{"formula": "cubic IrGe2(111) surface", "sg": "No. 225", "xc": "RPBE", "E_ads(H) from RPBE [eV]": -0.15, "ΔE_OH* (RPBE) [eV]": 0.26, "difference in adsorption energy (H minus OH) calculated with the RPBE functional [eV]": -0.41}
{"formula": "ZrCoGa5", "sg": "P4/mmm", "case": "(113) surface, no spin", "xc": "GGA-PBEsol", "E_surf [J/m²]": 1.28}
{"formula": "tetragonal RuCu2O5", "sg": "No. 107", "xc": "r2SCAN+U+rVV10", "G-modulus [GPa]": 25, "Young's modulus of elasticity [GPa]": 62}
{"formula": "tetragonal Ag3Mg5(101) surface", "sg": "No. 140", "xc": "r²SCAN", "E_surf [J/m²]": 0.93}
{"formula": "cubic HgMg3S4", "sg": "No. 215", "xc": "DD-r2SCANH with spin-orbit coupling", "computed E_gap [eV]": 3.71}
{"formula": "monoclinic SnBeAsP", "sg": "No. 9", "case": "chromium atom occupying a tin lattice site (Cr(Sn))", "xc": "the study of a defect (r2SCAN, against HSE06's band edges)", "defect formation energy for a midgap Fermi level, minimized over the allowed atomic chemical potentials [eV]": 1.66}
{"formula": "trigonal Sc2N(0001) surface", "sg": "No. 164", "xc": "r2SCAN+rVV10", "E_surf [J/m²]": 1.53}
{"formula": "orthorhombic SnTiSb", "sg": "No. 70", "xc": "r²SCAN", "G-modulus [GPa]": 54, "Young's modulus of elasticity [GPa]": 134}
{"formula": "trigonal Al2CaGe2", "sg": "No. 164", "xc": "r²SCAN", "volumetric mass density [g cm⁻³]": 3.70, "energy relative to the most stable decomposition products [meV atom⁻¹]": -119, "cohesive energy E_c [eV atom⁻¹]": 3.89, "N(E_F) [per eV per atom]": 0.05}
{"formula": "HfSe3", "sg": "P21/m", "xc": "r2SCAN+D4", "total magnetic moment per atom [μB per atom]": 0.00}
{"formula": "SrSn3Te4", "sg": "P4/mmm", "xc": "r2SCAN+rVV10", "minimum site-exchange energy of two unlike atoms [eV]": 0.21}
{"formula": "BaB2S4", "sg": "Cc", "xc": "r2SCAN+rVV10", "G-modulus [GPa]": 20, "Young's modulus of elasticity [GPa]": 50}
{"formula": "Pb16Zn4HfTi3Nb8O48", "sg": "Cm", "case": "(021) surface", "xc": "r²SCAN", "E_surf [J/m²]": 0.91}
{"formula": "orthorhombic Sc2YSi4", "sg": "No. 63", "xc": "r²SCAN", "G-modulus [GPa]": 63, "Young's modulus of elasticity [GPa]": 154}
{"formula": "monoclinic NiHf3Si3(001) surface", "sg": "No. 12", "case": "spin polarization neglected", "xc": "r²SCAN", "E_vac − E_F [eV]": 3.93}
{"formula": "cubic Cu7Ge", "sg": "No. 225", "case": "oxygen at an interstitial site (O(i))", "xc": "GGA-PBEsol", "remark": "sensitive to the k-mesh", "binding energy (BE) of one additional O atom [eV]": -0.23}
{"formula": "tetragonal GaHg2CuSe4", "sg": "No. 121", "xc": "HSEsol", "average volume per atom [A^3/atom]": 24.7}
{"formula": "monoclinic In2Ag2Te3Se", "sg": "No. 5", "case": "phosphorus at an interstitial site (P(i))", "xc": "r2SCAN+rVV10, against HSE06's band edges", "donor depth below E_c [eV]": 0.85, "acceptor ionization energy [eV]": 0.81, "energy separation between the deepest defect level and the nearest band edge [eV]": 0.14}
{"formula": "rhombohedral ZnBa3O4", "sg": "No. 167", "xc": "HSE06 with spin-orbit coupling where it matters, over all directions", "electron effective mass [m_e]": 0.93}
{"formula": "rhombohedral Dy5Se4(10-110) surface", "sg": "No. 166", "xc": "r²SCAN", "remark": "on (1 0 −1 10), next to Dy", "activation barrier E_a for H2(ads) dissociation calculated with the r2SCAN functional [eV]": 0.02, "dissociative chemisorption energy of H2 with fragments on neighbouring sites at the r²SCAN level [eV]": -1.77, "TS energy for H2 bond scission calculated with the r2SCAN meta-GGA [eV]": -0.14}
{"formula": "shandite-type Sn2Ni3S2", "sg": "No. 166", "xc": "r²SCAN", "formation energy from the elements [eV atom⁻¹]": -0.39}
{"formula": "orthorhombic RhMg2Ce(130) surface", "sg": "No. 63", "xc": "r²SCAN", "E_vac − E_F [eV]": 2.73}
{"formula": "monoclinic Sr4BaO5", "sg": "No. 12", "xc": "DD-RSH-CAM with spin-orbit coupling", "computed E_g^dir − E_g (DD-RSH-CAM) [eV]": 0.05}
{"formula": "BiZr2O2", "sg": "P-3m1", "xc": "r2SCAN+rVV10", "volumetric mass density [g cm⁻³]": 8.39, "energy relative to the most stable decomposition products [meV atom⁻¹]": 241, "cohesive energy E_c [eV atom⁻¹]": 6.29, "N(E_F) [per eV per atom]": 0.37}